Relaxed structures from a DFT study of Ti on Nb's site at the 1/2⟨111⟩ edge dislocation in Nb (Im-3m)

They can include metastable forms and reference structures, such as a clean host or a free molecule. Learned potentials proposed many of the starting structures, and made any amorphous part.

The defect in the perfect supercell (Nb215Ti), relaxed in PBEsol with the first 40 atoms held:
216
Lattice="22.6749 0 0 11.3375 20.8283 4.0084 0 0 8.0168" pbc="T T T"
Nb 14.172 0 0
Nb 15.117 0 2.672
Nb 15.117 9.257 2.672
Nb 9.448 13.886 2.672
Nb 12.282 13.886 2.672
Nb 15.117 13.886 2.672
Nb 17.951 13.886 2.672
Nb 14.172 2.314 4.008
Nb 14.172 6.943 4.008
Nb 14.172 11.571 4.008
Nb 22.675 16.2 4.008
Nb 25.509 16.2 4.008
Nb 28.344 16.2 4.008
Nb 13.227 0 5.345
Nb 13.227 9.257 5.345
Nb 10.393 13.886 5.345
Nb 13.227 13.886 5.345
Nb 16.061 13.886 5.345
Nb 18.896 13.886 5.345
Nb 24.565 18.514 5.345
Nb 27.399 18.514 5.345
Nb 12.282 11.571 6.681
Nb 15.117 11.571 6.681
Nb 20.785 16.2 6.681
Nb 23.62 16.2 6.681
Nb 26.454 16.2 6.681
Nb 29.288 16.2 6.681
Nb 14.172 9.257 8.017
Nb 11.338 13.886 8.017
Nb 14.172 13.886 8.017
Nb 17.006 13.886 8.017
Nb 25.509 18.514 8.017
Nb 13.227 11.571 9.353
Nb 16.061 11.571 9.353
Nb 21.73 16.2 9.353
Nb 24.565 16.2 9.353
Nb 27.399 16.2 9.353
Nb 30.233 16.2 9.353
Nb 23.62 18.514 10.689
Nb 26.454 18.514 10.689
Nb 11.337 0 0.001
Nb 17.007 0 -0.001
Nb 19.842 0.001 0
Nb 1.887 2.308 1.336
Nb 4.704 2.339 1.322
Nb 7.551 2.318 1.34
Nb 10.393 2.315 1.338
Nb 13.227 2.314 1.337
Nb 16.062 2.315 1.334
Nb 18.897 2.313 1.334
Nb 21.731 2.316 1.331
Nb 7.55 6.939 1.339
Nb 10.392 6.943 1.338
Nb 13.227 6.943 1.337
Nb 24.562 6.947 1.337
Nb 23.639 4.629 2.635
Nb 3.779 0.006 2.667
Nb 6.611 0.004 2.67
Nb 9.445 0.003 2.671
Nb 12.281 0 2.673
Nb 17.952 0 2.672
Nb 20.787 0.003 2.673
Nb 3.779 4.628 2.683
Nb 6.61 4.63 2.68
Nb 9.446 4.629 2.678
Nb 12.282 4.629 2.673
Nb 15.118 4.628 2.672
Nb 17.951 4.629 2.67
Nb 20.792 4.629 2.666
Nb 6.611 9.253 2.67
Nb 9.445 9.255 2.672
Nb 12.281 9.257 2.672
Nb 17.952 9.257 2.672
Nb 20.787 9.255 2.674
Nb 23.619 9.259 2.674
Nb 26.452 9.251 2.669
Nb 20.786 13.885 2.672
Nb 23.619 13.885 2.672
Nb 26.454 13.885 2.673
Nb 29.289 13.884 2.671
Nb 2.835 2.316 4.008
Nb 5.661 2.321 4.009
Nb 8.502 2.316 4.011
Nb 11.338 2.315 4.009
Nb 17.007 2.314 4.007
Nb 19.842 2.316 4.005
Nb 22.684 2.32 4.005
Nb 5.66 6.938 4.01
Nb 8.502 6.942 4.011
Nb 11.338 6.943 4.009
Nb 17.006 6.943 4.007
Nb 19.842 6.942 4.005
Nb 22.683 6.938 4.007
Nb 25.509 6.941 4.007
Nb 8.502 11.57 4.008
Nb 11.337 11.571 4.008
Nb 17.007 11.571 4.009
Nb 19.841 11.571 4.009
Nb 22.676 11.569 4.011
Nb 25.508 11.573 4.009
Nb 28.341 11.568 4.006
Nb 11.337 16.2 4.009
Nb 14.172 16.2 4.008
Nb 17.007 16.201 4.008
Nb 19.841 16.201 4.008
Nb 31.178 16.2 4.008
Nb 1.891 0.006 5.346
Nb 4.725 -0.001 5.343
Nb 7.557 0.003 5.343
Nb 10.392 0 5.345
Nb 16.062 0.001 5.344
Nb 18.899 0.003 5.345
Nb 21.733 0.004 5.347
Nb 10.393 4.629 5.346
Nb 13.227 4.629 5.344
Nb 16.062 4.629 5.343
Nb 18.898 4.629 5.338
Nb 21.735 4.629 5.336
Nb 24.566 4.629 5.33
Nb 7.556 9.255 5.343
Nb 10.391 9.257 5.345
Nb 16.063 9.257 5.344
Nb 18.899 9.254 5.346
Nb 21.733 9.255 5.347
Nb 24.565 9.251 5.349
Nb 27.399 9.259 5.343
Nb 7.557 13.885 5.344
Nb 21.729 13.885 5.345
Nb 24.564 13.886 5.344
Nb 27.399 13.885 5.344
Nb 10.392 18.514 5.346
Nb 13.227 18.514 5.344
Nb 16.061 18.515 5.343
Nb 18.893 18.518 5.343
Nb 21.729 18.515 5.345
Nb 30.233 18.514 5.345
Nb 4.706 4.628 5.379
Nb 7.553 4.629 5.35
Nb 3.782 2.31 6.677
Nb 6.613 2.316 6.684
Nb 9.448 2.314 6.683
Nb 12.282 2.314 6.682
Nb 15.117 2.314 6.68
Nb 17.952 2.314 6.678
Nb 20.794 2.319 6.676
Nb 23.64 2.339 6.69
Nb 3.783 6.948 6.678
Nb 6.613 6.942 6.685
Nb 9.448 6.944 6.683
Nb 12.282 6.943 6.682
Nb 15.117 6.943 6.68
Nb 17.952 6.942 6.679
Nb 20.794 6.94 6.677
Nb 23.641 6.918 6.694
Nb 6.614 11.571 6.679
Nb 9.448 11.571 6.68
Nb 17.953 11.57 6.681
Nb 20.788 11.568 6.682
Nb 23.62 11.571 6.682
Nb 26.454 11.572 6.68
Nb 9.449 16.201 6.681
Nb 12.283 16.201 6.681
Nb 15.117 16.201 6.681
Nb 17.952 16.201 6.68
Nb 12.282 20.826 6.681
Nb 0.003 0.006 8.016
Nb 2.835 0.002 8.015
Nb 5.667 0.007 8.017
Nb 8.503 0.002 8.016
Ti 2.834 4.627 8.014
Nb 5.677 4.628 8.023
Nb 8.507 4.629 8.021
Nb 11.337 4.629 8.018
Nb 14.172 4.628 8.017
Nb 17.008 4.629 8.015
Nb 19.838 4.628 8.012
Nb 22.668 4.63 8.008
Nb 5.666 9.251 8.016
Nb 8.502 9.256 8.017
Nb 11.337 9.257 8.018
Nb 17.007 9.257 8.016
Nb 19.841 9.256 8.018
Nb 22.677 9.251 8.017
Nb 25.509 9.256 8.018
Nb 8.503 13.886 8.017
Nb 19.84 13.885 8.017
Nb 22.674 13.886 8.017
Nb 25.509 13.886 8.017
Nb 28.344 13.885 8.016
Nb 11.34 18.517 8.018
Nb 14.173 18.514 8.016
Nb 17.005 18.518 8.014
Nb 19.84 18.515 8.017
Nb 22.674 18.515 8.016
Nb 28.344 18.515 8.017
Nb 31.179 18.515 8.018
Nb 4.704 6.918 9.341
Nb 21.731 6.942 9.349
Nb 16.062 6.943 9.352
Nb 18.896 6.944 9.351
Nb 7.556 11.568 9.352
Nb 10.391 11.571 9.353
Nb 18.896 11.571 9.353
Nb 21.729 11.571 9.354
Nb 24.564 11.572 9.354
Nb 27.398 11.57 9.352
Nb 10.392 16.201 9.353
Nb 13.227 16.201 9.352
Nb 16.061 16.201 9.353
Nb 18.895 16.201 9.353
Nb 12.283 18.515 10.69
Nb 15.117 18.514 10.688
Nb 17.952 18.515 10.688
Nb 20.785 18.514 10.689
Nb 29.29 18.515 10.689
Nb 32.125 18.517 10.69
